Calculated properties

r²SCAN+rVV10 with HSE06 band edges gives P63/mmc GaSe(0001) on P-3m1 HfS2(0001) a valence band discontinuity ΔE_v (positive if higher in GaSe) of 1.42 eV and a conduction band discontinuity ΔE_c (positive if higher in GaSe) of 1.37 eV.
r²SCAN+rVV10 predicts that tetragonal ZnF₂(101) deposited on tetragonal InPS₄(100) has a work of separation W_sep of 0.590 J m-2, a shortest distance across the interface of 2.06 angstrom and an interface dipole potential of -0.167 eV.
r²SCAN+rVV10 with HSE06 band edges gives orthorhombic Rb₂PtS₂(011)/cubic AlAs(110) a valence band discontinuity ΔE_v (positive if higher in Rb₂PtS₂) of 1.14 eV and a conduction band discontinuity ΔE_c (positive if higher in Rb₂PtS₂) of 1.57 eV.
r²SCAN+rVV10 gives orthorhombic PdGe(011) deposited on orthorhombic Mg₂SiO₄(100) (remark: this method failed a lab check: work of separation) a work of separation W_sep of 0.812 J m-2.
r²SCAN+rVV10 with HSE06 band edges predicts that orthorhombic SrHfO₃(001)/cubic CoCr₂O₄(110), coincidence cell 2 has a valence band discontinuity ΔE_v (positive if higher in SrHfO₃) of -1.72 eV and a conduction band discontinuity ΔE_c (positive if higher in SrHfO₃) of 0.168 eV.
r²SCAN+rVV10 with HSE06 band edges predicts that a tetragonal NbP(001)/hexagonal ScAl₃C₃(101̄0) stack (remark: this method failed a lab check: a barrier's change between two metals on one substrate) has a φ_Bn of 0.454 eV and a φ_Bp of 0.276 eV.
HSE06 + spin-orbit coupling gives the GaAs–AlAs heterointerface, coherently strained to (001)-oriented In₀.₃₇₅Al₀.₆₂₅As a conduction band discontinuity ΔE_c (positive if higher in AlAs) of 0.290 eV, a valence band discontinuity ΔE_v (positive if higher in GaAs) of 0.592 eV, a calculated energy gap of GaAs of 0.856 eV and a calculated energy gap of AlAs of 1.74 eV. As measured, the interface of GaAs with AlAs has a conduction band offset of 0.29 eV (AlAs's edge is the higher, 300 K) and a valence band offset of 0.56 eV (GaAs's edge is the higher).
r²SCAN+rVV10 gives rhombohedral MoS₂(0001) deposited on rhombohedral GeTe(112̄0) a work of separation W_sep of 0.287 J m-2, a shortest distance across the interface of 3.41 angstrom and an interface dipole potential of 0.460 eV.